Computed values

Crystal & Space group & Case & Method & Result \\
\hline
SrFeNO2 & P4/mmm & - & PET-OMat-S (machine-learned potential) & shear modulus (Hill average) 56.72 GPa; Young's modulus (Hill average) 143.9 GPa; elastic constant C11 184.1 GPa; elastic constant C12 74.59 GPa; elastic constant C13 53.22 GPa; elastic constant C33 201.3 GPa \\
GaAlN$_{2}$ & P3m1 & [11-20], [1-100] shear strain component = +2.25% & DFT (LDA) & energy relative to the unstrained cell 2.015 meV/atom; shear stress 2.692 GPa \\